DFT (r2SCAN) gives Bi₂PuO₆ (space group Immm, no. 71) an electronic density of states N(E_F) with SO coupling of 0.23 per eV per atom.